Simulation summary

At the GGA-PBEsol level, a neutral aluminum-on-iodine antisite defect (AlI) (next to 5 La) in La3Al2I2 [P-1, No. 2] (28-atom supercell) shows a DOS near EF (about ±0.4 eV) of 0.742 states/eV per atom.